Computed values

We ran CCSD(T)//ωB97X-D3(BJ) on the gas-phase dissociative ionization e⁻ + AlMe(NiPr2) → Al(NiPr2)⁺ + CH3 + 2 e⁻ (remark: not checked against measurements) and found that its thermochemical threshold energy at 0 K is 9.12 eV. We ran PBE0-D3(BJ)//ωB97X-D3(BJ) on the gas-phase dissociative electron attachment e⁻ + Hf(OMe)4(SMe2) → Hf(OMe)3(SMe2) + OCH3⁻ (remark: not checked against measurements) and found that its thermochemical threshold energy at 0 K is 3.48 eV. We ran CCSD(T)//ωB97X-D3(BJ) on the dissociative attachment process e + WF₅(NH₂) → F⁻ + WF₄(NH₂) in the gas phase (remark: not checked against measurements) and found that its thermochemical threshold energy at 0 K is 1.03 eV. We ran r²SCAN-D4//ωB97X-D3(BJ) on the gas-phase dissociative electron attachment e⁻ + Y(NEtMe)2(OH) → Y(NEtMe)(OH) + NEtMe⁻ (remark: not checked against measurements) and found that its thermochemical threshold energy at 0 K is 2.73 eV. We ran PBE0-D3(BJ)//ωB97X-D3(BJ) on the gas-phase dissociative ionization e⁻ + SeMe(SMe) → SeMe + SMe⁺ (rearranged) + 2 e⁻ (remark: not checked against measurements) and found that its thermochemical threshold energy at 0 K is 10.40 eV. When the gas-phase dissociative ionization e⁻ + SiF2(OtBu) → SiF(OtBu) + F⁺ + 2 e⁻ is calculated with CCSD(T)//ωB97X-D3(BJ) (remark: not checked against measurements), the thermochemical threshold energy at 0 K is 21.84 eV. We ran CCSD(T)//ωB97X-D3(BJ) on the gas-phase dissociative electron attachment e⁻ + Hnacnac → CH3NHCCHC(CH3)NCH3⁻ + CH3 (parent molecule: N,N'-dimethyl-2,4-pentanediimine (enamine)) (remark: not checked against measurements) and found that its thermochemical threshold energy at 0 K is 2.95 eV. We ran CCSD(T)//ωB97X-D3(BJ) on the gas-phase dissociative electron attachment e⁻ + InPhCl2 → InCl2⁻ + Ph (remark: not checked against measurements) and found that its thermochemical threshold energy at 0 K is -0.17 eV.